Calculated properties

low-cristobalite SiO2(101) (single-silanol coverage: 4.9 nm⁻²), band of the Si-O stretch of OH bonded to Mo and Si (mixed with the bend of OH bonded to Si; motion of the slab's own bonds; 2 modes per cell) at the reacting site after the step Mo(CO)6 → Mo(CO)5* + CO, A_cell = 1.6 nm² by DFT (PBEsol) (remark: such values missed their lab check in r2SCAN+rVV10; the product may have lower forms) => mean harmonic wavenumber weighted by IR intensity 870 cm-1